DFT results

Compound & Symmetry & Case & Method & Remark & Electronic density of states near the Fermi level (within about 0.4 eV) [states/eV per atom] \\
\hline
Ti6GaSi & P-6m2 & - & hybrid DFT (HSE06) & - & 0.535 \\
Ag2SnAsSe4 & P1 & neutral Se interstitial, 32-atom cell & DFT (r2SCAN) & doubtful: the cells may differ in a second way, such as a distortion that only some of them made, so their differences needn't come from the stated change & 0.268 \\